As₂CuLa₂MnO₂ [P4̄m2] by r2SCAN -> computed whole band gap of the insulating spin 1.21 eV
Cd₂SSe₂Zn [Cmc2₁] by HSE06 -> computed least direct gap 2.03 eV, computed band gap with spin-orbit coupling 1.97 eV
Bi₂CaP₂Pt₇ [I4/mmm] by r2SCAN -> states at the Fermi level per eV per atom of its element (Ca 3d) 0.30, states at the Fermi level per eV per atom of its element (Pt 5d) 0.25, states at the Fermi level per eV per atom of its element (Bi 6s) 0.055, states at the Fermi level per eV per atom of its element (Bi 6p) 0.52, states at the Fermi level per eV per atom of its element (P 3p) 0.43
Rh₄Sn₆Zr [I4̄2m] by r2SCAN -> colour CIELAB (L*) 76, colour CIELAB (a*) -2, colour CIELAB (b*) -1, colour CIELAB (C*) 2